Calculated properties

hybrid DFT (HSE06) gives carbon on the nitrogen site neighboring silicon on the aluminum site in wurtzite aluminum nitride (remark: C_N(+5) may not be converged) an E_b (> 0 is attractive) for Fermi level at the valence band maximum of -1.06 eV.

hybrid DFT (HSE06) predicts that Al on Si's site next to interstitial C in diamond cubic Si (Fd-3m) (remark: Al_Si–C_i can rearrange into a lower defect) has an E_b (> 0 is attractive) for Al_{Si}⁻¹ + C_{i}⁺¹ → (Al_{Si}–C_{i})⁰ of 1.00 eV and an E_b (> 0 is attractive) for Al_{Si}⁻¹ + C_{i}⁰ → (Al_{Si}–C_{i})⁻¹ of 0.53 eV.